Computed values

When a C atom (bonded to H and 2 O) of intact adsorbed HCOOH on chlorinated rutile TiO2(110), with 2.6 terminal Cl and 2.6 bridging Cl per nm² (adsorption density 0.87 nm⁻²) is calculated with PBEsol ΔSCF on r²SCAN+rVV10 geometries (remark: not checked against measurements; less sure, as electrons probably drifted into a level that the hole pulls down), the ΔBE(C 1s) vs. C bonded to H and 2 O in HCOOH(g) is -0.45 eV.
When a C atom (bonded to H, O and 2 C) of intact adsorbed iPrOH on fluorinated m-HfO2(001) with 7.6 bridging F/nm² (adsorption density 0.95 nm⁻²) is calculated with r²SCAN ΔSCF on r²SCAN+rVV10 geometries (remark: not checked against measurements; one of several forms of this termination; the surface is metastable, as it has a lower form), the ΔE_B(C 1s) relative to C(H, O, 2 C) in gaseous iPrOH is 0.13 eV, the initial-state part of the C 1s shift (relative to C bonded to H, O and 2 C in gaseous iPrOH) is 1.28 eV and the final-state (screening) part of the C 1s shift (relative to C bonded to H, O and 2 C in gaseous iPrOH) is -1.15 eV.
When a C atom (bonded to 2 H, N and C) of intact adsorbed (3-aminopropyl)triethoxysilane on Ru(0001) (clean surface) (adsorption density 0.63 nm⁻²) is calculated with PBEsol ΔSCF on r²SCAN+rVV10 geometries (remark: not checked against measurements), the core-level C 1s binding-energy shift (relative to C bonded to 2 H, N and C in gaseous APTES, after adding the adsorbate-free surface's work function) is 0.36 eV.
We ran PBEsol ΔSCF on r²SCAN+rVV10 geometries on a C atom (in a molecule with no bond to the surface; bonded to 3 H and N; one of 4 alike) of intact adsorbed W(NtBu)2(NMe2)2 on hydroxylated α-Al2O3(0001) surface with 15.3 bridging OH groups per nm² (adsorption density 0.73 nm⁻²) (remark: not checked against measurements) and found that its core-level C 1s binding-energy shift relative to C bonded to 3 H and N in gaseous W(NtBu)2(NMe2)2 is -0.94 eV.
We ran r²SCAN ΔSCF on HSE06 geometries on a C atom (bonded to 3 Si at 1.84 to 1.90 Å and 1 Sb at 2.14 Å; bonded to the added Sb; 1.4 Å into the 4H-SiC from the interface at the Si face (0001) of 4H-SiC) at a Si dangling bond (backed by three C) with Sb in place of the Si (charge 0; 0.3 Å into the 4H-SiC from the interface at the Si face (0001) of 4H-SiC) in a stack of SiO2/4H-SiC structure with polar interfaces (remark: atoms' shifts narrowly missed their lab check; one small model of the interface) and found that its C 1s chemical shift relative to the same atom in the absence of the defect is -0.15 eV.
When a C atom (in C6H18N3Ta; bonded to 3 H and N; one of 6 alike) of the adsorbed product of the step O-H* + O-Ta(NMe2)4* → (O)2Ta(NMe2)3* + HNMe2 (earlier: Ta(NMe2)5 binds at O-H and loses NMe2 as HNMe2) on amorphous SiO2 surface at a coverage of 4.1 OH per nm² (adsorption density 0.69 nm⁻²) is calculated with HSE06 ΔSCF on r²SCAN+rVV10 geometries (remark: not checked against measurements; one small patch, and a learned potential made the glass; the surface is metastable, as it has a lower form; the product may have lower forms), the C 1s CLS relative to the C bound to 3 H and N in gas-phase PDMAT is 0.26 eV.
We ran r²SCAN ΔSCF on r²SCAN+rVV10 geometries on a C atom (in CHO; bonded to H and O, and to N of the surface) of reacted HCOOH (split into OH (on Si) and CHO (on N and Si)) on bare β-Si3N4 (0001) surface (adsorption density 0.67 nm⁻²) (remark: not checked against measurements; the surface is metastable, as it has a lower form; other products may be lower; less sure, as electrons probably drifted into a level that the hole pulls down) and found that its ΔBE(C 1s) vs. C bonded to H and 2 O in HCOOH(g) is -2.06 eV and its screening-induced part of the C 1s core-level shift relative to the C bonded to H and 2 O in free HCOOH molecules is -3.44 eV.
We ran r²SCAN ΔSCF on r²SCAN+rVV10 geometries on a C atom (bonded to H and 2 C, and to Si of the surface; one of 2 alike) of intact adsorbed benzotriazole on bare Si(100) p(2×2) surface with tilted dimers (adsorption density 0.85 nm⁻²) (remark: not checked against measurements) and found that its core-level C 1s binding-energy shift (relative to C bonded to H and 2 C in gaseous benzotriazole, a mean over 2 such atoms) is -0.63 eV, its initial-state part of the C 1s shift (relative to C bonded to H and 2 C in gaseous benzotriazole, a mean over 2 such atoms) is 1.46 eV and its final-state (screening) part of the C 1s shift (relative to C bonded to H and 2 C in gaseous benzotriazole, a mean over 2 such atoms) is -2.09 eV.
When a C atom (in C5HF6O2; bonded to 3 F and C; C-F 1.33 to 1.38 Å, C-C 1.53 Å) of reacted hexafluoroacetylacetone (enol) (split into C5HF6O2 (on Y) and H (on O)) on fluorinated (111) surface of cubic bixbyite Y2O3 with 3.1 bridging F atoms per nm² (adsorption density 0.52 nm⁻²) is calculated with HSE06 ΔSCF on r²SCAN+rVV10 geometries (remark: not checked against measurements; other products may be lower; less sure, as electrons probably drifted into a level that the hole pulls down), the ΔBE(C 1s) vs. Hhfac(g) (C bonded to 3 F and C, heavy neighbors at 1.32, 1.34, 1.35, 1.54 Å) is -1.01 eV.
We ran PBEsol ΔSCF on r²SCAN+rVV10 geometries on a C atom (bonded to 2 H, N and C; C-N 1.45 Å, C-C 1.53 Å; one of 3 alike) of intact adsorbed Hf(NEtMe)4 on clean AlN(10-10) (adsorption density 0.59 nm⁻²) (remark: not checked against measurements; partly dissociated, with a bond stretched by over 18%; at best metastable, as a reacted form is lower) and found that its C 1s chemical shift referenced to the carbon atom bonded to 2 H, N and C in the free tetrakis(ethylmethylamido)hafnium molecule is 0.18 eV.
When a C atom (in C2H6N; bonded to 3 H and N; one of 2 alike) of the adsorbed product of the step Ti(NMe2)4 → Ti(NMe2)3* + NMe2* on bare Ge(100) p(2×2) surface with tilted dimers (adsorption density 0.78 nm⁻²) is calculated with PBEsol ΔSCF on r²SCAN+rVV10 geometries (remark: not checked against measurements; the product may have lower forms), the C 1s binding energy shift with respect to C bonded to 3 H and N in gaseous tetrakis(dimethylamido)titanium, average of 8 such atoms is -0.90 eV.
We ran r²SCAN ΔSCF on r²SCAN+rVV10 geometries on a C atom (in C5H7O2; bonded to H and 2 C) of reacted acetylacetone (enol) (split into C5H7O2 (on La) and H (on O)) on hydroxylated h-La2O3(0001) with 10.0 OH nm⁻² (adsorption density 0.83 nm⁻²) (remark: not checked against measurements; one of several forms of this termination; the surface is metastable, as it has a lower form; other products may be lower; a little less sure, as it converged slowly) and found that its ΔE_B(C 1s) relative to gas-phase acacH (C bonded to H and 2 C) is -1.99 eV and its final-state (screening) part of the C 1s shift (relative to C bonded to H and 2 C in gaseous Hacac) is -1.22 eV.